First-principles data

Task: estimate the PET-OMat-S (machine-learned potential) result for NbRhCo₂ (space group P4/mmm).
Answer: compression modulus 222 GPa

Q: What does GLLB-SC give for Mg2CdHgTe4 (space group Cm)?
A: The electron effective mass is 0.14 m_0.